DFT results

r2SCAN molecular dynamics predicts that the recoil ejection of Br from the surface of reconstructed amorphous Al2O3 with OH, then OH replaced by Br at 0.9 per nm² (Br atom 0.55 Å below the topmost atom, with 1 Br-Al bond to the surface, recoil along the outward surface normal, 1.11 nm² cell, 0 K) (remark: not checked against measurements; the fragment may still share charge with the slab where its flight was stopped; a learned potential made the glass) has an estimated outward translational energy of the desorbed Br atom after a recoil of 6.992 eV of 0.04 eV.

r2SCAN molecular dynamics gives the recoil ejection of Br from the surface of reconstructed amorphous InGaZnO4 with OH, then OH replaced by Br at 0.9 per nm² (PKA: outermost Br with 1 Br–In bond to the surface, direction: outward normal, cell: 1.16 nm², temperature: 0 K) (remark: not checked against measurements; a learned potential made the glass) an estimated outward translational energy of the desorbed Br atom after a recoil of 5.724 eV of 1.51 eV.

r2SCAN molecular dynamics gives the recoil ejection of Br from the surface of initially bare Mo(110), then modified (added Br: 7.2 per nm²) (kick along the outward normal to the Br atom, which has 3 Br-Mo bonds to the surface and is outermost, 0.84 nm² cell at 0 K) (remark: not checked against measurements; the fragment may still share charge with the slab where its flight was stopped) an estimated outward translational energy of the desorbed Br atom after a recoil of 3.983 eV of 0.00 eV.